* a-SiO<sub>2</sub> (4.1 OH/nm²), reaction O-H* + MoCl5 → O-MoCl4* + HCl at a full inhibitor layer of pinacolborane (bound by HBpin + H* → BC6H12O2* + H2; 2.8 per nm²), surface cell area 1.45 nm², p = 10 Pa: transition-state theory on rev-vdW-DF2//r2SCAN+rVV10 (remark: not checked against measurements; one patch of a glass that a learned potential made; the reference layer relaxed to a lower form; the slab has a lower form; with estimated vibrations) base-10 logarithm of the per-site net rate in s⁻¹ at 250 °C, assuming no competing reactions -19.8, base-10 logarithm of the per-site net rate in s⁻¹ at 400 °C, assuming no competing reactions -15.6, base-10 logarithm of the per-site net rate in s⁻¹ at 550 °C, assuming no competing reactions -12.8
* bare Ru(0001), reaction NiCp2 → Ni(C5H5)* + C5H5* (NiCp2 = bis(cyclopentadienyl)nickel), 1.01 nm² cell, gas at 10 Pa: transition-state theory on r2SCAN+rVV10 (remark: this method missed its lab check on sticking probabilities; a higher saddle may lie on the way; crowded by its periodic images; the adsorbed molecule has a nearly broken bond; the product can fall back, so it assumes a further step that takes 1 s; with estimated vibrations) base-10 logarithm of the per-site net rate in s⁻¹ at 150 °C, assuming no competing reactions 2.6, base-10 logarithm of the per-site net rate in s⁻¹ at 250 °C, assuming no competing reactions 1.9, base-10 logarithm of the per-site net rate in s⁻¹ at 350 °C, assuming no competing reactions 1.4, base-10 logarithm of the per-site net rate in s⁻¹ at 450 °C, assuming no competing reactions 1.1
* amorphous Si3N4 with 4.3 NH2 and 4.3 NH per nm², reaction N-H* + HfCp(NMe2)3 → N-Hf(C5H5)(NMe2)2* + HNMe2 (HfCp(NMe2)3 = (cyclopentadienyl)tris(dimethylamido)hafnium) at a full inhibitor layer of CF3COOH (bound by CF3COOH + NH2* → C2O2F3* + NH3; 3.4 per nm²), less one molecule per cell,, 1.16 nm² cell, gas at 10 Pa: transition-state theory on rev-vdW-DF2//r2SCAN+rVV10 (remark: not checked against measurements; an unconfirmed saddle; its edge-sharing tetrahedra may be unusually reactive; one patch of a glass that a learned potential made; the slab has a lower form; with estimated vibrations) base-10 logarithm of the per-site net rate in s⁻¹ at 150 °C, assuming no competing reactions -17.3, base-10 logarithm of the per-site net rate in s⁻¹ at 250 °C, assuming no competing reactions -15.2, base-10 logarithm of the per-site net rate in s⁻¹ at 350 °C, assuming no competing reactions -13.8